Compound  Symmetry  System  Functional  Remark  Result
N1 Ti1 Zr1  Pmmn, orthorhombic  Hf on the Zr site, 12.5% Hf  r2SCAN meta-GGA  -  DOS within ~0.4 eV of EF 0.656 states/eV per atom
ordered MgS0.2Te0.8  Imm2, orthorhombic  -  SCAN  -  computed band gap Eg 2.6 eV
SrPdSi2Ge  C2  -  PET-MAD-S 1.6 (machine-learned potential)  -  volume per atom 19 Å³/atom
Cs2RbAsF6  Fm-3m  (110) surface, 10.0 Å film  optB88-vdW  -  ionization potential (IP) 5.4 eV
Cr2 Mn1 Ta3  Cmmm, orthorhombic  -  mBEEF  doubtful: it includes the strain energy of another functional's geometry  E_f 0.0 eV/atom
Mg5 Ni1 O6  C2/m, monoclinic  -  HSE06 hybrid DFT  -  computed largest energy gap near the Fermi level 5.192 eV; computed energy gap between occupied and unoccupied states 5.192 eV; highest spin magnetic moment among all atomic sites 1.698 μ_B
Al4 Pt2 Rh1 Ru1(110) slab  P4mm, tetragonal  8.7 Å film  GGA-PBEsol  -  vacuum work function 4.9 eV
Al1 B4 Mg1(11-20) slab  P6/mmm, hexagonal  6.1 Å film  r2SCAN meta-GGA  -  surface energy σ 2.6 J/m²
Ga1 Ge1 Y1(11-20) slab  P3m1, trigonal  6.2 Å film  GGA-PBEsol  -  vacuum work function 4.2 eV
beta-TeI  -  nanosheet, 2 layers  HISS  -  electron band mass 0.35 m_e
Al1 Nb1 Ni2  P4/mmm, tetragonal  Au on the Ni site, 25% Au  SG4  -  DOS within ~0.4 eV of EF 0.727 states/eV per atom
Hf2TiS2Se4  P-3m1  neutral Ti vacancy, 36-atom cell, from the pure elements  r2SCAN meta-GGA  doubtful: it includes the strain energy of another functional's geometry  ΔEf 7.9 eV